Calculated properties

Within ωB97M-V/SMD//B3LYP-D4, Ge–Si bond cleavage in GeH(GeH3)2-SiH3 (a cluster model of SiGe) by HF in aqueous solution (3 further explicit waters, etchant at 1 mol/L, direct path with no adduct) (remark: this method missed its lab check; ωB97M-V's barriers for Ge and SiGe are far above those from measured etch rates) is found to have a contribution of the gas-phase electronic energy to Δ‡G at T = 25 °C of 224.6 kJ/mol, a continuum solvation term of the activation Gibbs energy ΔG‡ at 25 °C of -68.3 kJ/mol, a ZPE part of the Gibbs barrier (25 °C) of -6.3 kJ/mol, a ΔH_therm contribution to ΔG‡(25 °C) of 3.3 kJ/mol and an entropic contribution (−TΔS‡) to the Gibbs free energy of activation at 25 °C of 45.2 kJ/mol. Si–O bond cleavage in Si(OH)2F-OSiH3 (a cluster model of SiO2) by H3PO4 in aqueous solution (3 further explicit waters, etchant at 1 mol/L, associative path) was studied in ωB97M-V/SMD//B3LYP-D4 (remark: this method missed its lab check), where its contribution of the gas-phase electronic energy to Δ‡G at T = 25 °C equals -63.2 kJ/mol, its continuum solvation term of the activation Gibbs energy ΔG‡ at 25 °C equals 60.2 kJ/mol, its ZPE part of the Gibbs barrier (25 °C) equals 11.5 kJ/mol, its ΔH_therm contribution to ΔG‡(25 °C) equals -5.2 kJ/mol and its entropic contribution (−TΔS‡) to the Gibbs free energy of activation at 25 °C equals 66.9 kJ/mol. the oxidation by aqueous HOCl of the Si–Si bond in silicon modeled as a Si(SiH3)F2–SiH3 cluster (3 further explicit waters, etchant at 1 mol/L, multistep oxidation) was studied in ωB97M-V/SMD//B3LYP-D4 (remark: this method missed its lab check), where its contribution of the gas-phase electronic energy to Δ‡G at T = 25 °C equals 65.5 kJ/mol, its continuum solvation term of the activation Gibbs energy ΔG‡ at 25 °C equals -60.4 kJ/mol, its ZPE part of the Gibbs barrier (25 °C) equals 3.6 kJ/mol, its ΔH_therm contribution to ΔG‡(25 °C) equals -1.2 kJ/mol and its entropic contribution (−TΔS‡) to the Gibbs free energy of activation at 25 °C equals 55.8 kJ/mol. the hydrolysis of the Ge-Ge bond in Ge(GeH3)2(OH)-GeH3 (a cluster model of germanium) in aqueous solution (3 further explicit waters, in pure water, direct path with no adduct) was studied in ωB97M-V/SMD//B3LYP-D4 (remark: this method missed its lab check; rough, as its top isn't a saddle; ωB97M-V's barriers for Ge and SiGe are far above those from measured etch rates), where its contribution of the gas-phase electronic energy to Δ‡G at T = 25 °C equals 153.2 kJ/mol, its continuum solvation term of the activation Gibbs energy ΔG‡ at 25 °C equals -55.4 kJ/mol, its ZPE part of the Gibbs barrier (25 °C) equals -0.8 kJ/mol, its ΔH_therm contribution to ΔG‡(25 °C) equals -0.8 kJ/mol and its entropic contribution (−TΔS‡) to the Gibbs free energy of activation at 25 °C equals 46.3 kJ/mol. Within ωB97M-V/SMD//B3LYP-D4, Ge–Sn hydrolysis (cluster: GeF3-SnH3, model for: GeSn, reagent and solvent: water) (3 further explicit waters, in pure water, associative path) (remark: this method missed its lab check) is found to have a contribution of the gas-phase electronic energy to Δ‡G at T = 25 °C of 150.6 kJ/mol, a continuum solvation term of the activation Gibbs energy ΔG‡ at 25 °C of -29.1 kJ/mol, a ZPE part of the Gibbs barrier (25 °C) of -0.6 kJ/mol, a ΔH_therm contribution to ΔG‡(25 °C) of -5.8 kJ/mol and an entropic contribution (−TΔS‡) to the Gibbs free energy of activation at 25 °C of 56.7 kJ/mol. SiH(SiH3)2-F + H2O (aqueous Si-F cleavage assisted by HF, cluster model of halogen-etched Si) (3 further explicit waters, etchant at 1 mol/L, direct path with no adduct) was studied in ωB97M-V/SMD//B3LYP-D4 (remark: this method missed its lab check), where its contribution of the gas-phase electronic energy to Δ‡G at T = 25 °C equals 42.5 kJ/mol, its continuum solvation term of the activation Gibbs energy ΔG‡ at 25 °C equals -32.7 kJ/mol, its ZPE part of the Gibbs barrier (25 °C) equals 0.8 kJ/mol, its ΔH_therm contribution to ΔG‡(25 °C) equals -2.7 kJ/mol and its entropic contribution (−TΔS‡) to the Gibbs free energy of activation at 25 °C equals 59.2 kJ/mol. Within ωB97M-V/SMD//B3LYP-D4, aqueous-phase Ge-O bond scission by HCl in the SiGe oxide model cluster GeF3-OSiH3 (3 further explicit waters, etchant at 1 mol/L, its parts already together, associative path) (remark: this method missed its lab check) is found to have a contribution of the gas-phase electronic energy to Δ‡G at T = 25 °C of 0.3 kJ/mol, a continuum solvation term of the activation Gibbs energy ΔG‡ at 25 °C of 41.6 kJ/mol, a ZPE part of the Gibbs barrier (25 °C) of -3.1 kJ/mol, a ΔH_therm contribution to ΔG‡(25 °C) of -1.3 kJ/mol and an entropic contribution (−TΔS‡) to the Gibbs free energy of activation at 25 °C of 1.0 kJ/mol. Within ωB97M-V/SMD//B3LYP-D4, the oxidation by aqueous H2SO5 of the Si–Si bond in silicon modeled as a Si(SiH3)F2–SiH3 cluster (3 further explicit waters, etchant at 1 mol/L, its parts already together, multistep oxidation) (remark: this method missed its lab check) is found to have a contribution of the gas-phase electronic energy to Δ‡G at T = 25 °C of 78.3 kJ/mol, a continuum solvation term of the activation Gibbs energy ΔG‡ at 25 °C of -63.4 kJ/mol, a ZPE part of the Gibbs barrier (25 °C) of 4.4 kJ/mol, a ΔH_therm contribution to ΔG‡(25 °C) of -1.7 kJ/mol and an entropic contribution (−TΔS‡) to the Gibbs free energy of activation at 25 °C of 58.7 kJ/mol. Within ωB97M-V/SMD//B3LYP-D4, the aqueous cleavage of the Ge-O bond of Ge(OH)3-OGe(OH)3 (a cluster model of GeO2) by NH3 (3 further explicit waters, etchant at 1 mol/L, associative path) (remark: this method missed its lab check) is found to have a contribution of the gas-phase electronic energy to Δ‡G at T = 25 °C of -75.1 kJ/mol, a continuum solvation term of the activation Gibbs energy ΔG‡ at 25 °C of 46.8 kJ/mol, a ZPE part of the Gibbs barrier (25 °C) of 14.5 kJ/mol, a ΔH_therm contribution to ΔG‡(25 °C) of -11.1 kJ/mol and an entropic contribution (−TΔS‡) to the Gibbs free energy of activation at 25 °C of 81.2 kJ/mol. Within ωB97M-V/SMD//B3LYP-D4, In–As bond cleavage in InCl2(H2O)-AsH2 (a cluster model of InAs) by H3PO4 in aqueous solution (3 further explicit waters, etchant at 1 mol/L, a path on which the metal first binds the new group) (remark: this method missed its lab check; the metal has fewer neighbors than in many solids, so may react far more easily than its film; the metal may hold too few waters; ωB97M-V's barriers on metals are below measured ones) is found to have a contribution of the gas-phase electronic energy to Δ‡G at T = 25 °C of -82.5 kJ/mol, a continuum solvation term of the activation Gibbs energy ΔG‡ at 25 °C of 82.6 kJ/mol, a ZPE part of the Gibbs barrier (25 °C) of -0.8 kJ/mol, a ΔH_therm contribution to ΔG‡(25 °C) of -3.7 kJ/mol and an entropic contribution (−TΔS‡) to the Gibbs free energy of activation at 25 °C of 66.5 kJ/mol. Within ωB97M-V/SMD//B3LYP-D4, the HF2⁻-induced splitting of the Si–N bond of the water-solvated silicon nitride cluster Si(OH)3-NHSiF3 (3 further explicit waters, etchant at 1 mol/L, associative path) (remark: this method missed its lab check; a lower path may exist; ωB97M-V's Si-N barriers are far below those from measured etch rates) is found to have a contribution of the gas-phase electronic energy to Δ‡G at T = 25 °C of -56.9 kJ/mol, a continuum solvation term of the activation Gibbs energy ΔG‡ at 25 °C of 65.2 kJ/mol, a ZPE part of the Gibbs barrier (25 °C) of 10.3 kJ/mol, a ΔH_therm contribution to ΔG‡(25 °C) of 0.8 kJ/mol and an entropic contribution (−TΔS‡) to the Gibbs free energy of activation at 25 °C of 52.9 kJ/mol. Within ωB97M-V/SMD//B3LYP-D4, Si–O bond cleavage in Si(OH)3-OSi(OH)3 (a cluster model of SiO2) by H2SO4 in aqueous solution (3 further explicit waters, etchant at 1 mol/L, its parts already together, associative path) (remark: this method missed its lab check) is found to have a contribution of the gas-phase electronic energy to Δ‡G at T = 25 °C of -40.3 kJ/mol, a continuum solvation term of the activation Gibbs energy ΔG‡ at 25 °C of 35.2 kJ/mol, a ZPE part of the Gibbs barrier (25 °C) of 7.6 kJ/mol, a ΔH_therm contribution to ΔG‡(25 °C) of -4.8 kJ/mol and an entropic contribution (−TΔS‡) to the Gibbs free energy of activation at 25 °C of 65.9 kJ/mol. the aqueous cleavage of the Si-O bond of Si(CH2SiH3)(OH)2-OSiH3 (a cluster model of a low-k film or a silane's monolayer) by HF (3 further explicit waters, etchant at 1 mol/L, associative path) was studied in ωB97M-V/SMD//B3LYP-D4 (remark: this method missed its lab check), where its contribution of the gas-phase electronic energy to Δ‡G at T = 25 °C equals 30.3 kJ/mol, its continuum solvation term of the activation Gibbs energy ΔG‡ at 25 °C equals -31.7 kJ/mol, its ZPE part of the Gibbs barrier (25 °C) equals 6.4 kJ/mol, its ΔH_therm contribution to ΔG‡(25 °C) equals -3.6 kJ/mol and its entropic contribution (−TΔS‡) to the Gibbs free energy of activation at 25 °C equals 60.0 kJ/mol. Within ωB97M-V/SMD//B3LYP-D4, Si-Ge bond oxidation by H2O2 + F⁻ (aqueous, SiGe cluster model Si(GeH3)(OH)2-GeH3) (3 further explicit waters, etchant at 1 mol/L, its parts already together, multistep oxidation) (remark: this method missed its lab check; ωB97M-V's barriers for Ge and SiGe are far above those from measured etch rates) is found to have a contribution of the gas-phase electronic energy to Δ‡G at T = 25 °C of 59.0 kJ/mol, a continuum solvation term of the activation Gibbs energy ΔG‡ at 25 °C of 0.9 kJ/mol, a ZPE part of the Gibbs barrier (25 °C) of -7.5 kJ/mol, a ΔH_therm contribution to ΔG‡(25 °C) of 1.2 kJ/mol and an entropic contribution (−TΔS‡) to the Gibbs free energy of activation at 25 °C of -2.6 kJ/mol. Within ωB97M-V/SMD//B3LYP-D4, Si-Si cleavage by HF2⁻(aq) in SiGe modeled as the SiH2(OH)-Si(SiH3)2GeH3 cluster (3 further explicit waters, etchant at 1 mol/L, associative path) (remark: this method missed its lab check; rough, as its top isn't a saddle) is found to have a contribution of the gas-phase electronic energy to Δ‡G at T = 25 °C of 48.0 kJ/mol, a continuum solvation term of the activation Gibbs energy ΔG‡ at 25 °C of -28.8 kJ/mol, a ZPE part of the Gibbs barrier (25 °C) of 5.7 kJ/mol, a ΔH_therm contribution to ΔG‡(25 °C) of 3.4 kJ/mol and an entropic contribution (−TΔS‡) to the Gibbs free energy of activation at 25 °C of 46.4 kJ/mol. the reaction in which HCl cleaves the Zr–N bond of Zr(OH)3-NH2, a model fragment of an oxidised zirconium nitride surface, in an aqueous medium (3 further explicit waters, etchant at 1 mol/L, its parts already together, a path on which the metal first binds the new group) was studied in ωB97M-V/SMD//B3LYP-D4 (remark: this method missed its lab check; the metal has fewer neighbors than in many solids, so may react far more easily than its film; the metal may hold too few waters; ωB97M-V's barriers on metals are below measured ones), where its contribution of the gas-phase electronic energy to Δ‡G at T = 25 °C equals 4.5 kJ/mol, its continuum solvation term of the activation Gibbs energy ΔG‡ at 25 °C equals 49.2 kJ/mol, its ZPE part of the Gibbs barrier (25 °C) equals 2.4 kJ/mol, its ΔH_therm contribution to ΔG‡(25 °C) equals -2.4 kJ/mol and its entropic contribution (−TΔS‡) to the Gibbs free energy of activation at 25 °C equals 4.8 kJ/mol. the aqueous oxidation of the Si-C bond of SiF3-CH3 (a cluster model of a low-k organosilicate) by H2SO5 (3 further explicit waters, etchant at 1 mol/L, its parts already together, multistep oxidation) was studied in ωB97M-V/SMD//B3LYP-D4 (remark: this method missed its lab check; B3LYP-D4 and ωB97M-V disagree, so the saddle may be misplaced; probably too high, as this functional overestimates saddles with a long O-O bond), where its contribution of the gas-phase electronic energy to Δ‡G at T = 25 °C equals 207.9 kJ/mol, its continuum solvation term of the activation Gibbs energy ΔG‡ at 25 °C equals -105.9 kJ/mol, its ZPE part of the Gibbs barrier (25 °C) equals 2.5 kJ/mol, its ΔH_therm contribution to ΔG‡(25 °C) equals -1.5 kJ/mol and its entropic contribution (−TΔS‡) to the Gibbs free energy of activation at 25 °C equals 55.6 kJ/mol. aqueous Ge-O scission with HF2⁻ as the etching species (Ge(OH)3-OGe(OH)3 cluster for GeO2) (3 further explicit waters, etchant at 1 mol/L, associative path) was studied in ωB97M-V/SMD//B3LYP-D4 (remark: this method missed its lab check), where its contribution of the gas-phase electronic energy to Δ‡G at T = 25 °C equals 3.6 kJ/mol, its continuum solvation term of the activation Gibbs energy ΔG‡ at 25 °C equals 7.9 kJ/mol, its ZPE part of the Gibbs barrier (25 °C) equals 4.7 kJ/mol, its ΔH_therm contribution to ΔG‡(25 °C) equals -3.5 kJ/mol and its entropic contribution (−TΔS‡) to the Gibbs free energy of activation at 25 °C equals 9.0 kJ/mol. the aqueous cleavage of the Si-O bond of Si(OSi(OH)3)2(OH)-OSi(OH)3 (a cluster model of SiO2) by F⁻ (3 further explicit waters, etchant at 1 mol/L, associative path) was studied in ωB97M-V/SMD//B3LYP-D4 (remark: this method missed its lab check), where its contribution of the gas-phase electronic energy to Δ‡G at T = 25 °C equals 25.0 kJ/mol, its continuum solvation term of the activation Gibbs energy ΔG‡ at 25 °C equals 20.7 kJ/mol, its ZPE part of the Gibbs barrier (25 °C) equals 6.2 kJ/mol, its ΔH_therm contribution to ΔG‡(25 °C) equals -4.1 kJ/mol and its entropic contribution (−TΔS‡) to the Gibbs free energy of activation at 25 °C equals 9.8 kJ/mol. Within ωB97M-V/SMD//B3LYP-D4, Y–O bond cleavage in Y(OH)2(H2O)-OY(OH)2(H2O) (a cluster model of Y2O3) by H3PO4 in aqueous solution (3 further explicit waters, etchant at 1 mol/L, a path on which the metal first binds the new group) (remark: this method missed its lab check; the metal has fewer neighbors than in many solids, so may react far more easily than its film; the metal may hold too few waters; ωB97M-V's barriers on metals are below measured ones; forms with a further bridge, which can be much lower, were left out) is found to have a contribution of the gas-phase electronic energy to Δ‡G at T = 25 °C of 46.9 kJ/mol, a continuum solvation term of the activation Gibbs energy ΔG‡ at 25 °C of 6.4 kJ/mol, a ZPE part of the Gibbs barrier (25 °C) of -1.9 kJ/mol, a ΔH_therm contribution to ΔG‡(25 °C) of -2.2 kJ/mol and an entropic contribution (−TΔS‡) to the Gibbs free energy of activation at 25 °C of 3.8 kJ/mol. aqueous-phase acidic hydrolysis of the silicon–nitrogen bond by H3O⁺ in silicon nitride modeled as the Si(NH2)2F-NHSiH3 cluster (4 further explicit waters, etchant at 1 mol/L, associative path) was studied in ωB97M-V/SMD//B3LYP-D4 (remark: this method missed its lab check; probably overstates the barrier, as another protonated group would leave first; ωB97M-V's Si-N barriers are far below those from measured etch rates), where its contribution of the gas-phase electronic energy to Δ‡G at T = 25 °C equals 48.0 kJ/mol, its continuum solvation term of the activation Gibbs energy ΔG‡ at 25 °C equals 6.6 kJ/mol, its ZPE part of the Gibbs barrier (25 °C) equals -15.8 kJ/mol, its ΔH_therm contribution to ΔG‡(25 °C) equals 2.0 kJ/mol and its entropic contribution (−TΔS‡) to the Gibbs free energy of activation at 25 °C equals -6.4 kJ/mol. Within ωB97M-V/SMD//B3LYP-D4, the aqueous cleavage of the In-O bond of In(OH)2(H2O)-OIn(OH)2(H2O) (a cluster model of In2O3) by acetic acid (3 further explicit waters, etchant at 1 mol/L, a path on which the metal first binds the new group) (remark: this method missed its lab check; the metal has fewer neighbors than in many solids, so may react far more easily than its film; the metal may hold too few waters; ωB97M-V's barriers on metals are below measured ones; forms with a further bridge, which can be much lower, were left out) is found to have a contribution of the gas-phase electronic energy to Δ‡G at T = 25 °C of 37.4 kJ/mol, a continuum solvation term of the activation Gibbs energy ΔG‡ at 25 °C of 8.1 kJ/mol, a ZPE part of the Gibbs barrier (25 °C) of -1.4 kJ/mol, a ΔH_therm contribution to ΔG‡(25 °C) of -0.1 kJ/mol and an entropic contribution (−TΔS‡) to the Gibbs free energy of activation at 25 °C of -1.9 kJ/mol. Within ωB97M-V/SMD//B3LYP-D4, aqueous-phase Si–O bond cleavage by H2O in a Si(CH3)2F-OSiH3 cluster model of low-k organosilicate glass (3 further explicit waters, in pure water, associative path) (remark: this method missed its lab check; a lower path may exist) is found to have a contribution of the gas-phase electronic energy to Δ‡G at T = 25 °C of 91.8 kJ/mol, a continuum solvation term of the activation Gibbs energy ΔG‡ at 25 °C of -33.5 kJ/mol, a ZPE part of the Gibbs barrier (25 °C) of -0.1 kJ/mol, a ΔH_therm contribution to ΔG‡(25 °C) of -3.9 kJ/mol and an entropic contribution (−TΔS‡) to the Gibbs free energy of activation at 25 °C of 52.9 kJ/mol. Ge–Sn bond oxidation by peracetic acid in water (GeF3–SnH3 cluster model of GeSn) (3 further explicit waters, etchant at 1 mol/L, multistep oxidation) was studied in ωB97M-V/SMD//B3LYP-D4 (remark: this method missed its lab check), where its contribution of the gas-phase electronic energy to Δ‡G at T = 25 °C equals 187.6 kJ/mol, its continuum solvation term of the activation Gibbs energy ΔG‡ at 25 °C equals -93.6 kJ/mol, its ZPE part of the Gibbs barrier (25 °C) equals -10.2 kJ/mol, its ΔH_therm contribution to ΔG‡(25 °C) equals 2.7 kJ/mol and its entropic contribution (−TΔS‡) to the Gibbs free energy of activation at 25 °C equals -6.2 kJ/mol. the Si-C hydrolysis step in acidic wet etching of low-k OSG (modeled by the SiF3-CH3 cluster) with aqueous H3O⁺ (1 further explicit water, etchant at 1 mol/L, associative path) was studied in ωB97M-V/SMD//B3LYP-D4 (remark: this method missed its lab check; with so few waters the separated reactants lie too high, so the etchant seems too reactive), where its contribution of the gas-phase electronic energy to Δ‡G at T = 25 °C equals 129.8 kJ/mol, its continuum solvation term of the activation Gibbs energy ΔG‡ at 25 °C equals 23.7 kJ/mol, its ZPE part of the Gibbs barrier (25 °C) equals 4.2 kJ/mol, its ΔH_therm contribution to ΔG‡(25 °C) equals -0.9 kJ/mol and its entropic contribution (−TΔS‡) to the Gibbs free energy of activation at 25 °C equals 45.9 kJ/mol. the reaction SiH2(OH)-Si(SiH3)3 + H2O (Si-Si cleavage, aqueous, Si cluster model) (3 further explicit waters, in pure water, direct path with no adduct) was studied in ωB97M-V/SMD//B3LYP-D4 (remark: this method missed its lab check), where its contribution of the gas-phase electronic energy to Δ‡G at T = 25 °C equals 158.6 kJ/mol, its continuum solvation term of the activation Gibbs energy ΔG‡ at 25 °C equals -116.0 kJ/mol, its ZPE part of the Gibbs barrier (25 °C) equals -6.3 kJ/mol, its ΔH_therm contribution to ΔG‡(25 °C) equals 3.9 kJ/mol and its entropic contribution (−TΔS‡) to the Gibbs free energy of activation at 25 °C equals 31.3 kJ/mol. Within ωB97M-V/SMD//B3LYP-D4, the aqueous cleavage of the Si-O bond of Si((CH2)3NH2)(OH)2-OSiH3 (a cluster model of a low-k film or a silane's monolayer) by HF (3 further explicit waters, etchant at 1 mol/L, associative path) (remark: this method missed its lab check) is found to have a contribution of the gas-phase electronic energy to Δ‡G at T = 25 °C of 34.4 kJ/mol, a continuum solvation term of the activation Gibbs energy ΔG‡ at 25 °C of 13.6 kJ/mol, a ZPE part of the Gibbs barrier (25 °C) of -0.6 kJ/mol, a ΔH_therm contribution to ΔG‡(25 °C) of -2.6 kJ/mol and an entropic contribution (−TΔS‡) to the Gibbs free energy of activation at 25 °C of 8.9 kJ/mol. the GeH3-SiH3 + H2O2 reaction in water (Ge–Si bond oxidation, cluster model of SiGe) (3 further explicit waters, etchant at 1 mol/L, multistep oxidation) was studied in ωB97M-V/SMD//B3LYP-D4 (remark: this method missed its lab check; ωB97M-V's barriers for Ge and SiGe are far above those from measured etch rates), where its contribution of the gas-phase electronic energy to Δ‡G at T = 25 °C equals 99.1 kJ/mol, its continuum solvation term of the activation Gibbs energy ΔG‡ at 25 °C equals -8.7 kJ/mol, its ZPE part of the Gibbs barrier (25 °C) equals -2.5 kJ/mol, its ΔH_therm contribution to ΔG‡(25 °C) equals -2.6 kJ/mol and its entropic contribution (−TΔS‡) to the Gibbs free energy of activation at 25 °C equals 52.5 kJ/mol. Within ωB97M-V/SMD//B3LYP-D4, the aqueous cleavage of the Ge-Si bond of Ge(OH)3-SiH3 (a cluster model of SiGe) by OH⁻ (3 further explicit waters, etchant at 1 mol/L, associative path) (remark: this method missed its lab check; ωB97M-V's barriers for Ge and SiGe are far above those from measured etch rates) is found to have a contribution of the gas-phase electronic energy to Δ‡G at T = 25 °C of -71.8 kJ/mol, a continuum solvation term of the activation Gibbs energy ΔG‡ at 25 °C of 90.8 kJ/mol, a ZPE part of the Gibbs barrier (25 °C) of 2.9 kJ/mol, a ΔH_therm contribution to ΔG‡(25 °C) of -4.4 kJ/mol and an entropic contribution (−TΔS‡) to the Gibbs free energy of activation at 25 °C of 63.4 kJ/mol. Within ωB97M-V/SMD//B3LYP-D4, aqueous-phase Si–C bond cleavage by H2O in a SiF3-CH3 cluster model of low-k organosilicate glass (3 further explicit waters, in pure water, associative path) (remark: this method missed its lab check) is found to have a contribution of the gas-phase electronic energy to Δ‡G at T = 25 °C of 168.1 kJ/mol, a continuum solvation term of the activation Gibbs energy ΔG‡ at 25 °C of -59.9 kJ/mol, a ZPE part of the Gibbs barrier (25 °C) of -1.4 kJ/mol, a ΔH_therm contribution to ΔG‡(25 °C) of -2.4 kJ/mol and an entropic contribution (−TΔS‡) to the Gibbs free energy of activation at 25 °C of 48.4 kJ/mol. Within ωB97M-V/SMD//B3LYP-D4, the aqueous cleavage of the Si-O bond of Si(OH)3-OAs(OH)2 (a cluster model of arsenic-doped oxide) by acid hydrolysis with H3O⁺ (3 further explicit waters, etchant at 1 mol/L, associative path) (remark: this method missed its lab check; probably too high, as the hydronium must stay beside the bond) is found to have a contribution of the gas-phase electronic energy to Δ‡G at T = 25 °C of -57.2 kJ/mol, a continuum solvation term of the activation Gibbs energy ΔG‡ at 25 °C of 65.9 kJ/mol, a ZPE part of the Gibbs barrier (25 °C) of 8.4 kJ/mol, a ΔH_therm contribution to ΔG‡(25 °C) of -6.5 kJ/mol and an entropic contribution (−TΔS‡) to the Gibbs free energy of activation at 25 °C of 67.5 kJ/mol. the aqueous oxidation of the Si-Si bond of Si(SiH3)2(OH)-SiH3 (a cluster model of silicon) by H2O2 with F⁻ (3 further explicit waters, etchant at 1 mol/L, its parts already together, multistep oxidation) was studied in ωB97M-V/SMD//B3LYP-D4 (remark: this method missed its lab check), where its contribution of the gas-phase electronic energy to Δ‡G at T = 25 °C equals -30.9 kJ/mol, its continuum solvation term of the activation Gibbs energy ΔG‡ at 25 °C equals 63.8 kJ/mol, its ZPE part of the Gibbs barrier (25 °C) equals -5.9 kJ/mol, its ΔH_therm contribution to ΔG‡(25 °C) equals 1.2 kJ/mol and its entropic contribution (−TΔS‡) to the Gibbs free energy of activation at 25 °C equals 49.9 kJ/mol.